DFT results

Ti6In2N (P-3m1) by PET-OMat-S (machine-learned potential) (remark: without LO-TO splitting) => top optical phonon 547 cm⁻¹
SnTaNbO<sub>6</sub> (Cm, no. 8) by MACE-MPA-0 (machine-learned potential) (remark: without LO-TO splitting) => top optical phonon 801 cm⁻¹
Ra2TeH2 (I4/mmm) by PET-MAD-S 1.6 (machine-learned potential) (remark: without LO-TO splitting) => top optical phonon 717 cm⁻¹
IrNiCu2 (P4mm) by GGA-PBEsol (remark: without LO-TO splitting) => top optical phonon 270 cm⁻¹
Ti<sub>6</sub>C<sub>3</sub>N<sub>2</sub> (C2/m, no. 12) by PET-OMat-S (machine-learned potential) (remark: without LO-TO splitting) => top optical phonon 726 cm⁻¹
Sc<sub>2</sub>ZrCoCu<sub>2</sub>Al<sub>3</sub> (Amm2, no. 38) by GGA-PBEsol (remark: without LO-TO splitting) => top optical phonon 361 cm⁻¹
TaNb2Mo2Si10 (Fmmm) by MACE-MPA-0 (machine-learned potential) (remark: without LO-TO splitting) => top optical phonon 391 cm⁻¹
Nb<sub>2</sub>VSi<sub>2</sub> (P4/mbm, no. 127) by PET-OMat-S (machine-learned potential) (remark: without LO-TO splitting) => top optical phonon 478 cm⁻¹
Sc2GaTe (Cmcm) by PET-OMat-S (machine-learned potential) (remark: without LO-TO splitting) => top optical phonon 219 cm⁻¹
Pd<sub>8</sub>Cu<sub>2</sub>In (C2/m, no. 12) by GGA-PBEsol (remark: without LO-TO splitting) => top optical phonon 216 cm⁻¹
Sc<sub>4</sub>RhAu<sub>2</sub>Ag (R-3m, no. 166) by GGA-PBEsol (remark: without LO-TO splitting) => top optical phonon 237 cm⁻¹
Ti<sub>4</sub>Mo<sub>3</sub> (Cm, no. 8) by GGA-PBEsol (remark: without LO-TO splitting) => top optical phonon 264 cm⁻¹
Ni<sub>2</sub>PTe<sub>2</sub> (P6<sub>3</sub>/mmc, no. 194) by rVV10 (remark: without LO-TO splitting) => top optical phonon 279 cm⁻¹
NiBiO<sub>4</sub> (I4<sub>1</sub>md, no. 109) by GGA-PBEsol (remark: without LO-TO splitting) => top optical phonon 675 cm⁻¹
BaLa2O2 (I4/mmm) by MACE-MPA-0 (machine-learned potential) (remark: without LO-TO splitting) => top optical phonon 347 cm⁻¹
Ti<sub>3</sub>Pt<sub>3</sub>Ge<sub>2</sub>Si (Imm2, no. 44) by MACE-MPA-0 (machine-learned potential) (remark: without LO-TO splitting) => top optical phonon 319 cm⁻¹